1. Nb3AsP2 [#187]: mBEEF average volume per atom 16.1 Å³/atom
2. Cu2InGaS4 [I-4], +1.5% uniaxial strain along [110]: GGA-PBEsol average volume per atom 19.6 Å³/atom